Q: What does TASK on r2SCAN+rVV10 geometries give for a Pca2_1 Hf0.5Zr0.5O2(111) ferroelectric capacitor with Ir(111) electrodes under short-circuit boundary conditions (6 cation planes thick, ordered alloy, fcc Ir strained to fit the film, abrupt single-domain model, polarization counted from cubic fluorite, with 1/2 N added for each outermost cation at its top interface, polarized toward the top interface) (remark: not checked against measurements)?
A: The out-of-plane electric field in the film (negative if it opposes the polarization) is 1.1 MV/cm.

Task: estimate the DFT (r2SCAN) result for P-site-doped AlP (F-43m) with 7.6×10²⁰ Si atoms per cm³ (3.12% of that sublattice) (periodic array of neutral dopants, at the undoped r2SCAN lattice, site symmetry -43m) (remark: not checked against measurements; another form is close in energy, and other methods may prefer it).
Answer: calculated change in the band gap from the dopants' lattice strain alone 0.008 eV

Task: estimate the HISS result for Cl on O's site in amorphous InGaZnO4 (at an O site originally bonded to Ga at 1.86 Å, Zn at 1.97 Å, In at 2.21 Å, Fermi level at the conduction band minimum, against ½Cl2 and ½O2) (remark: a learned potential made the glass; not checked against measurements; one site in one model; includes a lasting rearrangement of the glass).
Answer: formation energy (charge +1) 2.16 eV

Task: estimate the HISS result for a vacant Sc site (Va_Sc) in cubic Sc2O3 (on the Sc site with 6 O neighbours at a mean 2.12 Å, net spin 1 μB at charge +2 and 0 μB at charge +1) (remark: the same atoms are lower as another defect; the spin is unsure; may be a broken-symmetry spin state; such barriers missed their lab check, and real ones can be far lower).
Answer: classical capture barrier from the configuration-coordinate curves (hole capture at charge +1) 0.00 eV and Marcus capture barrier (hole capture at charge +1) 0.00 eV

Q: What does HSE06-D3(BJ)//r2SCAN+rVV10 give for the etch step (*Si)2(*SiI)SiI + Br(g) → (*Si)2SiIBr + *SiI• (Br• breaking the Si-Si dimer bond) on Si(100)-(2×1) passivated with one I per dimer atom (two per dimer) (1.18 nm² cell) (remark: not checked against measurements; includes the strain of a crowded layer; other bonds change too; without the halogen atom's spin-orbit coupling)?
A: The reaction energy (from the separated reactants to the product, at the best site found) is 0.00 eV.

Task: estimate the r2SCAN+rVV10 result for a ferroelectric o-phase (Pca21) Hf0.5Zr0.5O2 (111) layer between two grounded Ru (0001) contacts (6 cation planes thick, ordered alloy, hcp Ru strained to fit the film, abrupt single-domain model, polarization counted from cubic fluorite, with Ge in place of all the outermost cations at its top interface, polarized toward the top interface, at the interface that the polarization points away from) (remark: not checked against measurements; the film became distorted at an interface).
Answer: distance from the film's outermost cations to the electrode's first plane 2.89 Å, buckling of the electrode's first plane 0.14 Å, Bader charge of the nearer half of the electrode 1.38 e/nm², mean Bader charge of the film's outermost O -1.24 e and greatest height of the film's O beyond its outermost cations 0.98 Å

Q: What does PBEsol with a finer k-mesh on r2SCAN+rVV10 geometries give for a shorted capacitor of wurtzite AlN (0001) between TiC(110) electrodes (8 cation planes thick, rock-salt TiC strained to fit the film, single domain) (remark: the same calculation in r2SCAN+rVV10 missed its lab check; an electrode reconstructed; an interface reacted; includes any change in the interface's bonding)?
A: The change in the electron barrier on polarization switching (pointing away from the electrode minus toward it) is 0.39 eV.

Task: estimate the r2SCAN+rVV10 result for the reaction W-O + NH3 → W-NH2 + H-O of one molecule with one W-O bond in vitreous WO3 (at one 1.7 Å bond picked as typical, with the attacked W bonded to 5 O, and the leaving O to 1 W, with the molecule beside it, before it reacts) (remark: a learned potential made the glass; its cells are open ones, with large voids).
Answer: Bader charge of the attacked W 3.03 e, Bader charge of the leaving O -0.81 e, Bader charge of the molecule's N -1.24 e and Bader charge of the transferred H 0.46 e

Q: What does DFT (r2SCAN) give for interstitial N in monoclinic ZrO2 [P21/c] (net spin 0 μB at charge +5 and 1 μB at charge +4, in a metastable form at charge +5) (remark: one charge is never the lowest (negative U); an unsure charge correction; one charge would lose its carrier to a band; such values missed their lab check)?
A: The effective phonon energy (charge +5, along the +5/+4 configuration coordinate) is 46 meV, the relaxation energy (charge +4, from the geometry of charge +5) is 1.46 eV, the Huang Rhys factor (charge +4, from the geometry of charge +5) is 28, the effective phonon energy (charge +4, along the +5/+4 configuration coordinate) is 48 meV and the emission width at 0 K (electron capture at charge +5) is 0.54 eV.

Task: estimate the DFT (r2SCAN) result for a Zn atom (bonded to 4 O; 3.27 Å from the defect) at interstitial H (charge +1; as a hydroxyl; nearest metals Zn at 2.3 Å, Zn at 2.4 Å, In at 2.6 Å, In at 2.8 Å and In at 2.9 Å) in amorphous indium zinc oxide with an atomic In:Zn ratio of 1:3 (remark: such values missed their lab check; a learned potential made the glass).
Answer: quadrupole coupling C_Q of ⁶⁷Zn 13.1 MHz and field-gradient asymmetry η 0.73

Task: estimate the r2SCAN molecular dynamics result for one impact of a neutral 25 eV F atom on bare monoclinic HfO2(-111) (incident along the normal, aimed at a point 0.1 Å from the highest Hf atom, on a line that passes 1.69 Å from O at the top and 0.10 Å from Hf 0.9 Å below the top, slab at 0 K, depths below the host's highest atom, negative above it) (remark: the pseudopotentials make the closest collision's repulsion too high; one trajectory, not a mean).
Answer: depth of the projectile (at 23.9 fs) -0.72 Å, depth of the projectile (at 28.7 fs) -1.35 Å, depth of the projectile (at 33.6 fs) -1.97 Å and depth of the projectile (at 38.7 fs) -2.59 Å

Task: estimate the HSE06 on r2SCAN geometries result for an O atom (neighbours Zn at 1.97 Å (which has 4 O), In at 2.09 Å (5 O), In at 2.09 Å (3 O); 3.5 Å from the defect) at an O vacancy with one H 4.2 Å away (charge 0; as H on metal; the missing O was bonded to 1 In and 2 Ga; the metals nearest to the vacant site are In at 1.9 Å, Zn at 2.0 Å, In at 2.4 Å, In at 2.5 Å and Ga at 3.4 Å) in amorphous In-Ga-Zn oxide (In:Ga:Zn = 4:1:1) (remark: not checked against measurements; a learned potential made the glass; the structure isn't a minimum in HSE06; this form is never the stable one in HSE06).
Answer: isotropic ¹⁷O hyperfine coupling -36.1 MHz, principal ¹⁷O hyperfine value (smallest in size) -23.9 MHz, principal ¹⁷O hyperfine value (middle in size) -24.2 MHz and principal ¹⁷O hyperfine value (largest in size) -60.2 MHz

Q: What does DFT (r2SCAN) give for the C primary knock-on atom (PKA) in hexagonal SiC [P63mc] (4H polytype, on one of the polytype's inequivalent sites, bonded to 4 Si, 192-atom cell at 0 K, kicked about 3° off [10-10], 59° from pointing at a bonded neighbour, on a line that passes 0.7 Å from the Si atom 3.5 Å ahead, one trajectory after a recoil of 32.6 eV) (remark: not checked against measurements; run without spin, though a magnetic state lies lower)?
A: The energy stored in the relaxed damage is 11.71 eV.

Task: estimate the rev-vdW-DF2 result for BH2N(C(CH3)(NCH3))(CH3) on Cu(111) (remark: this method missed its lab check on binding energies; a lower, chelated state may have been missed).
Answer: harmonic free energy of adsorption at 10 Pa (200 °C) 0.27 eV

Task: estimate the RPBE//r2SCAN+rVV10 result for the etch step Cl2(g) → 2 Cl (together on the site's own Si), with the surface's Ge-Si (the named bond) and Si-Cl parted, and Ge-Cl formed (the first reaction of Cl2 near the Si-Ge back bond of (*Ge)(*Si)SiCl2; once the site has reacted with 1 Cl2) on Si0.5Ge0.5(100)-(2×1) surface, each dimer atom capped by one Cl (1.22 nm² cell) (remark: r2SCAN+rVV10 missed its lab check on barriers; a higher saddle may lie on the way; another bond may react more easily; includes the strain of a crowded layer; one random arrangement of the alloy).
Answer: activation barrier (from the adsorbed state) 1.24 eV, transition-state energy (relative to the separated reactants) 1.38 eV, reverse barrier 2.02 eV and overall barrier (largest rise from any state to a later one) 1.38 eV

Q: What does DFT (r2SCAN) give for an O atom (bonded to 1 In and 3 Zn; 3.55 Å from the defect) at interstitial H (charge -1; as H on metal; nearest metals In at 1.8 Å, In at 1.9 Å, Zn at 2.9 Å, Zn at 3.0 Å and Zn at 3.2 Å) in amorphous indium zinc oxide with an atomic In:Zn ratio of 1:1 (remark: such values missed their lab check; a learned potential made the glass; usually not the lowest form at this charge)?
A: The quadrupole coupling C_Q of ¹⁷O is 2.91 MHz and the field-gradient asymmetry η is 0.70.